[PBE] TaVC₂ in P4/mmm, tetragonal: volume = 10.3 Å³/atom
[rSCAN] LuInTa2O8 in P2: computed smallest direct gap = 4.316 eV
[PW91] Na₃LiBr₄ in P4̄3m, cubic: volume = 33.3 Å³/atom
[LDA] MgLi₂Sn in Fm3̄m, cubic: lowest optical phonon at the zone centre (negative if imaginary) = 147.3 cm⁻¹